Calculated properties

1. the gas-phase reaction AsH2(OiPr) → AsH + iPrOH: ωB97M(2)//PBE0-D3(BJ) (remark: not checked against measurements) heat of reaction at 298 K (ΔH, negative if exothermic) 139.1 kJ mol⁻¹
2. gas-phase reaction Ti(iBu)Cl3 → TiHCl3 + Me2C=CH2: PBE0-D3(BJ) (remark: not checked against measurements) heat of reaction at 298 K (ΔH, negative if exothermic) 139.4 kJ mol⁻¹, ΔS_rxn at 298 K and 1 bar 168 J/(mol K)
3. gas-phase reaction Cu(iPr-amd) → Cu + iPr-amd, iPr-amd: N,N'-diisopropylacetamidinate: r2SCAN-D4//PBE0-D3(BJ) (remark: not checked against measurements) ΔH_rxn at 298 K 259.9 kJ mol⁻¹
4. gas-phase reaction RuO4 + SiH(OSiH3)3 → RuH(O)3(OSi(OSiH3)3), second reactant: a molecular model of a hydride; surface modeled: silica: r2SCAN-D4//ωB97X-D3(BJ) (remark: not checked against measurements; a species has a lower, rearranged form) heat of reaction ΔH at 298 K -37.5 kJ mol⁻¹
5. gas-phase reaction CH3CH(CH3)CH3 → CH3CHCH3 + CH3: ωB97M-V//PBE0-D3(BJ) ΔH_rxn at 298 K 367.6 kJ mol⁻¹
6. gas-phase reaction CH3CH2CH2CH2CH3 → CH3CH2CH2CH2 + CH3: r2SCAN+rVV10//PBE0-D3(BJ) (remark: not checked against measurements) ΔH_rxn at 298 K 337.8 kJ mol⁻¹
7. the gas-phase reaction Ir(acac)(CO)2 → Ir(acac)(CO) + CO, acac: acetylacetonate: ωB97M-V//PBE0-D3(BJ) in PySCF (remark: not checked against measurements) ΔH_rxn at 298 K 267.6 kJ mol⁻¹
8. the gas-phase ligand exchange NbF5 + Si2H6 → NbHF4 + SiH3SiH2F: CCSD(T)//ωB97X-D3(BJ) (remark: not checked against measurements) heat of reaction ΔH at 298 K 42.5 kJ mol⁻¹
9. vapor-phase oxidative addition (OA) step Ni(CO)3 + H2 → NiH2(CO)3: CCSD(T)//ωB97X-D3(BJ) (remark: the same calculation in ωB97M-V missed its lab check on transition metals' reaction enthalpies; a large T1 diagnostic; a species has a lower, rearranged form; the path may end in a higher isomer of the product) heat of reaction ΔH at 298 K 45.7 kJ mol⁻¹
10. the gas-phase reaction RuH2(CO)4 + NH3 → RuH(NH2)(CO)4 + H2: PBE0-D3(BJ) (remark: not checked against measurements) heat of reaction at 298 K (ΔH, negative if exothermic) 102.7 kJ mol⁻¹, ΔS_rxn at 298 K and 1 bar -18 J/(mol K)
11. gas-phase reaction WO2I2 → WO2I + I: CCSD(T)//PBE0-D3(BJ) (remark: not checked against measurements) ΔH_rxn at 298 K 310.8 kJ mol⁻¹
12. gas-phase reaction Mo(NMe2)4 + H2O → Mo(NMe2)3(OH) + HNMe2: PBE0-D3(BJ) (remark: not checked against measurements) heat of reaction at 298 K (ΔH, negative if exothermic) -0.6 kJ mol⁻¹, ΔS_rxn at 298 K and 1 bar 41 J/(mol K)
13. gas-phase reaction PtF3 → PtF2 + F: PBE0-D3(BJ) (remark: not checked against measurements; spin-orbit coupling is treated only roughly) ΔH_rxn at 298 K 218.7 kJ mol⁻¹, ΔS_rxn (298 K, 1 bar) 101 J/(mol K)
14. gas-phase reaction CoCp(cod) + H2 → CoH(cod) + CpH, cod: 1,5-cyclooctadiene: PBE0-D3(BJ) (remark: not checked against measurements; a ground state's spin is unsure) heat of reaction at 298 K (ΔH, negative if exothermic) 192.2 kJ mol⁻¹, ΔS_rxn at 298 K and 1 bar 100 J/(mol K)
15. gas-phase reaction BiH2(SiMe3) → BiH + SiHMe3: CCSD(T)//PBE0-D3(BJ) (remark: not checked against measurements; spin-orbit coupling is treated only roughly) heat of reaction at 298 K (ΔH, negative if exothermic) 38.7 kJ mol⁻¹
16. the gas-phase reaction CoCp(CO)2 → CoCp(CO) + CO: rev-vdW-DF2//PBE0-D3(BJ) (remark: the same calculation in ωB97M-V missed its lab check) ΔH_rxn at 298 K 226.6 kJ mol⁻¹
17. the gas-phase reaction Al(N(CH3)2)2Br → AlH(N(CH3)2)Br + CH3NCH2: rev-vdW-DF2//PBE0-D3(BJ) (remark: not checked against measurements) ΔH_rxn at 298 K 152.1 kJ mol⁻¹
18. gas-phase reaction Sc(OMe)3 → ScH(OMe)2 + HCHO: r2SCAN-D4//PBE0-D3(BJ) (remark: not checked against measurements) heat of reaction at 298 K (ΔH, negative if exothermic) 277.3 kJ mol⁻¹
19. bimolecular gas-phase insertion step SiCl2 + Al(CH3)2Cl → Al(SiCl2CH3)(CH3)Cl: PBE0-D3(BJ)//ωB97X-D3(BJ) heat of reaction ΔH at 298 K -165.9 kJ mol⁻¹
20. the gas-phase reaction CH3CH2NHCH3 → CH3NHCH2 + CH3: r2SCAN+rVV10//PBE0-D3(BJ) ΔH_rxn at 298 K 309.8 kJ mol⁻¹
21. gas-phase protolysis Ir(C2H4)2Cp + CH3OH → Ir(C2H4)2(CH3O) + CpH: PBE0-D3(BJ)//ωB97X-D3(BJ) (remark: the same calculation in ωB97M-V missed its lab check on transition metals' reaction enthalpies) heat of reaction ΔH at 298 K 194.7 kJ mol⁻¹
22. gas-phase reaction BCl2(OtBu) → BCl2(OH) + Me2C=CH2: PBE0-D3(BJ) (remark: not checked against measurements) heat of reaction at 298 K (ΔH, negative if exothermic) 63.9 kJ mol⁻¹, ΔS_rxn at 298 K and 1 bar 182 J/(mol K)
23. gas-phase reaction AlBrI2 → AlI2 + Br: ωB97M(2)//PBE0-D3(BJ) (remark: not checked against measurements) ΔH_rxn at 298 K 401.5 kJ mol⁻¹
24. vapor-phase oxidative addition (OA) step RhCl(PF3)2 + Si2H6 → Rh(SiH3)2Cl(PF3)2: r2SCAN-D4//ωB97X-D3(BJ) (remark: the same calculation in ωB97M-V missed its lab check on transition metals' reaction enthalpies; the bond is only partly broken in the product) heat of reaction ΔH at 298 K -133.4 kJ mol⁻¹
25. gas-phase reaction SnMe3(NHEt) → SnHMe3 + HN=CHMe: CCSD(T)//PBE0-D3(BJ) (remark: not checked against measurements) heat of reaction at 298 K (ΔH, negative if exothermic) 86.5 kJ mol⁻¹
26. gas-phase reaction WCp2H2 + H2O → WCp2H(OH) + H2: r2SCAN-D4//PBE0-D3(BJ) (remark: not checked against measurements) heat of reaction at 298 K (ΔH, negative if exothermic) 20.2 kJ mol⁻¹
27. the gas-phase reaction SnH3(OiPr) → SnH4 + Me2CO: ωB97M-V//PBE0-D3(BJ) (remark: not checked against measurements) heat of reaction at 298 K (ΔH, negative if exothermic) 59.2 kJ mol⁻¹, ΔG_r at 298 K and 1 bar 16 kJ mol⁻¹, ΔG_r at 500 K and 1 bar -14 kJ mol⁻¹, ΔG_r at 700 K and 1 bar -43 kJ mol⁻¹
28. gas-phase reaction SiI3OC(CH3)(CHC(CH3)(O)) → SiIOC(CH3)(CHC(CH3)(O)) + I2: ωB97M-V//PBE0-D3(BJ) (remark: not checked against measurements) ΔH_rxn at 298 K 176.5 kJ mol⁻¹
29. gas-phase reaction SiH3(nBu) → SiH2 + butane: CCSD(T)//PBE0-D3(BJ) heat of reaction at 298 K (ΔH, negative if exothermic) 219.1 kJ mol⁻¹
30. the gas-phase abstraction TaI5 + SiH3 → TaI4 + SiH3I: PW6B95-D3(BJ)//ωB97X-D3(BJ) (remark: the same calculation in ωB97M-V missed its lab check on transition metals' reaction enthalpies; strong spin-orbit coupling is left out) heat of reaction ΔH at 298 K -122.6 kJ mol⁻¹
31. gas-phase reaction Al(iPr-amd)(CH3)2 → Al(CH3)2 + iPr-amd, iPr-amd: N,N'-diisopropylacetamidinate: r2SCAN-D4//PBE0-D3(BJ) (remark: not checked against measurements) ΔH_rxn at 298 K 483.8 kJ mol⁻¹
32. the gas-phase protolysis WCl6 + CH3CH(CH3)OH → W(CH3CH(CH3)O)Cl5 + HCl: PBE0-D3(BJ)//ωB97X-D3(BJ) (remark: the same calculation in ωB97M-V missed its lab check on transition metals' reaction enthalpies) heat of reaction ΔH at 298 K -62.9 kJ mol⁻¹